DFT results

Q: What does r2SCAN+SOC give for V3B2 (P4/mbm)?
A: The D(E) averaged from about 0.2 eV below to about 0.2 eV above E_F is 0.330 states/eV per atom.